Within HSE06-D3(BJ)//r²SCAN+rVV10, the reaction [C4H9O3P]H* + MoCl5 → [C4H9O3P]MoCl4* + HCl at a full inhibitor layer of butylphosphonic acid (bound by BuPO3H2 + OH* → PC4H10O3* + H2O; 5.6 per nm²) on Cu2O(100) model of the Cu native oxide, with 5.6 bridging OH sites per nm² (simulation cell cross-section 1.43 nm²) (remark: not checked against measurements; from a constrained structure, not a true saddle; its electronic state is in doubt; the adsorbed precursor is ionized, so this holds only at about one per cell) is found to have an Ea from the adsorbed state of 4.94 eV.
P substituting for Si at the (211) twin boundary in C11b MoSi2 (0.85 nm² per solute atom) was studied in r2SCAN (remark: not checked against measurements), where its lowest segregation energy, referenced to a substitutional site in bulk MoSi2 (negative values favour segregation) equals -0.40 eV.
Within HSE06-D3//r²SCAN+rVV10, hexafluorobutadiene adsorbed on bare rutile TiO2(110) (undissociated, 0.87 molecules/nm²) (remark: not checked against measurements; the program warned about an electronic state; the gap nearly closes, so it's sensitive to the cell and method; depends on the slab's thickness) is found to have an E_slab+ads − E_slab − E_ads,free of -0.86 eV.
Within r2SCAN, the Ge-vacancy pair (GeSi–VN) in beta-Si3N4 (N site surrounded by 3 Si atoms averaging 1.74 Å away, m_tot(q = -2) = 1 μB, m_tot(q = -3) = 0 μB, q = -2 not in its ground-state configuration) (remark: it has rearranged away from the named sites; from an extrapolated curve; such barriers missed their lab check, and real ones can be far lower) is found to have a height of the crossing point above the initial-state minimum in the configuration coordinate diagram, hole capture at q = -3 of 1.78 eV.
the aqueous oxidation of the Ge-Si bond of GeH2(SiH3)-SiH3 (a cluster model of SiGe) by HO2⁻ (2 further explicit waters, etchant at 1 mol/L, multistep oxidation) was studied in ωB97M-V/C-PCM//B3LYP-D4 (remark: this method missed its lab check; ωB97M-V's barriers for Ge and SiGe are far above those from measured etch rates), where its Gibbs free energy barrier at 25 °C (largest rise from the reactants or any preceding minimum) equals 39.6 kJ/mol and its log10 of the per-bond transition state theory rate in s⁻¹ at 25 °C in 1 M etchant equals 5.9.
NH adlayer on the Al/Ni-terminated NiAl(110) surface (cell cross-section 0.94 nm^2) was studied in r²SCAN+rVV10//rev-vdW-DF2 (remark: not checked against measurements; lies above a mixture of thinner and denser layers in rev-vdW-DF2), where its average formation energy per adsorbate with respect to NH3 and H2 gases, 4.3 adsorbates/nm² equals -0.46 eV.
Within PBE0-D3(BJ)//ωB97X-D3(BJ), gaseous TeO3 (name: tellurium trioxide) (remark: this method's mean absolute error is over its lab check's limit) is found to have an adiabatic electron affinity Eea of 3.89 eV.
An O atom (bonded to 1 In and 3 Zn at 1.94 to 2.22 Å) in amorphous In-Ga-Zn-O (In:Ga:Zn = 1:1:2) (undefected host, quenched structure no. 2) was studied in r²SCAN with semicore states (remark: such values missed their lab check; a learned potential made the glass), where its ¹⁷O C_Q equals 2.16 MHz.
SiH4 at bare θ-TaN(0001) with Ta termination (undissociated, 1.12 molecules/nm²) was studied in r²SCAN+rVV10 (remark: the surface is metastable, as it has a lower form; at best metastable, as a reacted form is lower in r2SCAN+rVV10), where its sum of the net atomic Bader charges over the adsorbate equals -1.04 e and its adsorbate-induced work-function shift, Δφ equals -0.31 eV.
The reaction Mg* + CO(g) → Mg(CO)* at a top Mg atom (originally bonded to 5 F) on MgF2(110) facet (1.58 nm^2 surface supercell) was studied in r²SCAN+rVV10 (remark: not checked against measurements), where its reaction energy for uptake of the ligand equals -0.57 eV.
A vacancy of N in wurtzite AlN [P63mc] (net spin 0 μB at charge +1 and 1 μB at charge 0) was studied in DD-r²SCAN (remark: such values missed their lab check), where its photon energy of vertical emission on electron capture at charge +1, if radiative equals 0.92 eV, its vertical optical ionization energy, electron to the conduction band, initial charge state 0 equals 2.91 eV, its Eem for hole capture at q = 0 (vertical, if radiative) equals 3.74 eV and its vertical optical ionization energy, hole to the valence band, initial charge state +1 equals 5.73 eV.
Within rev-vdW-DF2, an AbC BaC-stacked antiparallel heterobilayer of SnS2 on ZrS2 (stacking order: bottom → top, anions: uppercase, in-plane lattices: strained to match) (remark: not checked against measurements) is found to have a VBM relative to the vacuum level above of -6.660 eV and a CBM vs. vacuum (top surface) of -5.614 eV.
the reaction Ru(Me-amd)2(CO)2* → Ru(Me-amd)2(CO)* + CO* on Ru(10-15) (Me-amd: N,N'-dimethylacetamidinate) was studied in rev-vdW-DF2 (remark: this method puts whole depositions too far uphill), where its surface reaction energy ΔE, each adsorbate in its own cell equals -1.06 eV.
Within PBEsol ΔSCF on r²SCAN+rVV10 geometries, an N atom (in C6H18HfN3; bonded to 2 C and Hf, and to Mo of the surface; one of 2 alike) of the adsorbed product of the step Hf(NMe2)4 → Hf(NMe2)3* + NMe2* on clean (110) surface of molybdenum (at a coverage of 0.89/nm²) (remark: not checked against measurements; the product may have lower forms) is found to have a vacuum-referenced N 1s binding-energy shift (work function of the adsorbate-free surface added) vs. N bonded to 2 C and Hf in gas-phase tetrakis(dimethylamino)hafnium of 0.43 eV.
The etch step (*O)3Si(CH3) + HF(g) + NH3(g) → (*O)3SiF + CH4(g) + NH3(g) (HF replacing CH3, with NH3 as the proton's relay) on amorphous SiO2 with 4.1 Si-CH3 per nm² (at the Si that starts bonded to O at 1.62, O at 1.64, O at 1.67 and C at 1.85 Å, whose 1.85 Å bond breaks, 1.45 nm² cell) was studied in HSE06-D3(BJ)//r²SCAN+rVV10 (remark: r2SCAN+rVV10 missed its lab check on barriers; a lower path may exist; may include the release of crowding strain; one patch of a glass that a learned potential made; one site of one small amorphous model), where its energy barrier from the adsorbed reactants to the transition state equals 2.30 eV, its TS energy relative to isolated reactants equals 1.23 eV and its Ea,rev (from adsorbed products) equals 3.24 eV.
the K + Ge system (two neutral atoms in free space) (head-on approach along the lowest potential curve found, at the stated c.m. energy) was studied in scalar-relativistic MP2 (remark: not checked against measurements), where its distance of closest approach at 1000 eV equals 0.523 Å and its distance of closest approach at 3000 eV equals 0.3515 Å.
MoO2Cl2 adsorbed on a full inhibitor layer of pyrrole (bound by pyrrole → C4H4N* + ½ H2; 3.9 per nm²) on clean TiN(100) (simulation cell cross-section 1.78 nm²) was studied in transition-state theory on rev-vdW-DF2//r²SCAN+rVV10 (remark: not checked against measurements; the inhibitors move aside, over an unknown barrier; with estimated vibrations), where its activation energy of non-dissociative desorption at 400 °C (Arrhenius) equals 1.55 eV, its log10 of the first-order rate constant for molecular desorption in s⁻¹ at 250 °C equals 4.2, its log10 of the first-order rate constant for molecular desorption in s⁻¹ at 400 °C equals 7.5 and its log10 of the first-order rate constant for molecular desorption in s⁻¹ at 550 °C equals 9.6.
Within optB88-vdW//r²SCAN+rVV10, the reaction O-H* + SiMe3(NMe2) → O-SiMe3* + HNMe2 (SiMe3(NMe2) = (dimethylamino)trimethylsilane) on non-crystalline Al2O3 with 7.2 surface OH groups per square nanometer (simulation cell cross-section 1.11 nm²) (remark: not checked against measurements; one patch of a glass that a learned potential made; the gaseous product is hardly bound there; the slab has a lower form) is found to have a ΔEr for forming the adsorbed products from the non-interacting reactants of -0.52 eV.
Within rev-vdW-DF2, the fragmentation of adsorbed AlH(CH3)F into AlHF and CH3 adspecies on Al-terminated Al3Ta(110) is found to have an aluminum-carbon distance in the activated complex (bond being broken) of 3.01 Å, a magnitude of the TS imaginary frequency with the slab atoms held fixed of 101 cm^-1, a Bader charge on the adsorbate in the transition state (net) of -1.08 e and a ΔZPE‡ (forward) of -0.06 eV.
A Sn substitutional (SnNb) in Nb [Im-3m] was studied in LAK + defect scattering theory, where its specific residual resistivity (dilute limit) equals 6.08 μΩ cm per at.%.
the aqueous cleavage of the B-O bond of B(OH)2-OB(OH)2 (a cluster model of B2O3) by water (3 further explicit waters, in pure water, associative path) was studied in PBE0-D3(BJ)/SMD//B3LYP-D4 (remark: this method missed its lab check), where its Gibbs free energy of the product complex relative to the separated reactants at 25 °C equals -0.7 kJ/mol.
Within ωB97M-V//ωB97X-D3(BJ), the reaction Sb(CF3)3(g) → Sb(CF3)2(g) + CF3(g) (remark: not checked against measurements) is found to have a bond dissociation energy (BDE) at 0 K of 2.37 eV.
Within r²SCAN+rVV10, the reaction Mn* + Cl* + CH4(g) → Mn(CH3)* + HCl(g) at a top Mn atom (originally bonded to 5 Cl) on MnCl2(10-14) facet (1.58 nm^2 surface supercell) (remark: not checked against measurements) is found to have a reaction energy for uptake of the ligand of 2.71 eV.
Within HSE06 ΔSCF on r²SCAN+rVV10 geometries, a surface O atom (bonded to 2 Hf; accepting an H bond from O; 0.4 Å below the surface's top heavy atom; one of 4 alike) of aminated monoclinic HfO2(001), with 3.8 bridging NH2 and 3.8 bridging OH per nm² (remark: its lab check passed, but had no case like this; the surface is metastable, as it has a lower form) is found to have an O 1s CEBE (vs. vacuum, calibrated to one measured line) of 534.04 eV and an O 1s chemical shift referenced to the substrate's own O 1s line of -0.65 eV.